First-principles data

crystal	symmetry	case	functional	remark	result
orthorhombic Ge2PtRh (010) surface	Pmn21, orthorhombic	11.1 Å film	HSE03	-	theoretical band-gap energy 0.00 eV
Pt2Ag3	R-3m	-	MS-PBEl	-	electronic DOS in a window of about ±0.2 eV centered on the Fermi energy 0.372 states/eV per atom
monoclinic Mg3SSe4Zn2	C2, monoclinic	-	DFT-LDA	-	theoretical band-gap energy 2.19 eV
orthorhombic CrLaS3 (010) surface	Pnma, orthorhombic	3.8 Å film	HSEsol	-	total magnetic moment per atom 0.60 μB/atom
ordered Hf0.5Zr0.5S2	-	neutral Zr-site vacancy in a sheet, 24-atom cell	r2SCAN+D3(BJ)-ATM	-	theoretical largest energy gap near the Fermi level 1.466 eV; theoretical electronic gap between occupied and empty levels 1.466 eV
tetragonal Ag4CaZn2 (100) surface	I4/mmm, tetragonal	10.4 Å film	HISS	-	work function Φ 3.91 eV
orthorhombic AuIn2Pd8 (001) surface	Immm, orthorhombic	18.0 Å film	DFT (PBEsol)	-	electronic DOS in a window of about ±0.2 eV centered on the Fermi energy 0.706 states/eV per atom
monoclinic P4Se3Y8	C2/m, monoclinic	neutral P-site vacancy (site 2 of 3), 30-atom cell, from the pure elements	DFT (PBEsol)	-	formation energy E_f 3.95 eV
trigonal AlGa3S2Se2	P3m1, trigonal	neutral antisite Ga on the Se sublattice (site 1 of 2), 32-atom cell, from the pure elements	r2SCAN+D4	doubtful: it includes the strain energy of another functional's geometry	formation energy E_f 3.34 eV
L12 CrPt3	Pm-3m	(111) surface, 8.9 Å film	HSE06 hybrid DFT	-	electron spin polarization in an energy window around EF 14.53 %; maximum local spin moment 3.669 Bohr magnetons
Mg2RuSn	P63/mmc	-	MACE-MPA-0 (machine-learned potential)	-	bulk modulus K 76 GPa
tetragonal BaO2 (100) surface	I4/mmm, tetragonal	15.1 Å film	HSE06 hybrid DFT	-	ionization potential 4.36 eV
tetragonal In5LaMn	P4/mmm, tetragonal	Cd-for-In substitution (12-fold site), 1 in 20	DFT (PBEsol)	-	substitution energy 0.19 eV
Pd7Te	Fm-3m	-	r2SCAN meta-GGA	-	heat of formation -0.12 eV/atom
orthorhombic HfS3SeSn (110) surface	Imm2, orthorhombic	15.6 Å film	DFT (PBEsol)	-	surface energy σ 0.40 J/m²
rhombohedral Cd3SeTe4Zn2 (11-20) surface	R3m, rhombohedral	8.8 Å film	rev-vdW-DF2	doubtful: it includes the strain energy of another functional's geometry	surface energy σ 0.32 J/m²